DFT results

InGaZnO4 (amorphous, quench rate = 3 K/ps), Ga atom (bonded to 4 O and 1 H; to 4 O without the defect; 1.95 Å from the defect) at an O vacancy holding one H (charge -1; as H on metal; the missing O was bonded to 3 In; nearest metals In at 1.9 Å, In at 1.9 Å, In at 2.0 Å, Zn at 2.9 Å and Ga at 3.5 Å) | r2SCAN meta-GGA (remark: not checked against measurements; a learned potential made the glass; metals trap two of the electrons, and in HSE06 such forms are almost never as stable as charge +1; includes a lasting rearrangement of the glass; without the cell's charged background, about 0.2 eV higher per unit of positive charge; with the core hole its sign may differ) | Ga 1s XPS binding energy shift (initial-state approximation) referenced to the mean of all Ga sites in the defect-free film: 0.28 eV | initial-state Ga 1s core-level binding energy shift relative to the same atom in the defect-free structure: -0.29 eV